We ran hybrid DFT (HSE06) on Ca2Zr3O8 (space group P-1) and found that its calculated direct gap Eg^dir is 5.18 eV and its ρ is 4.56 g/cm3.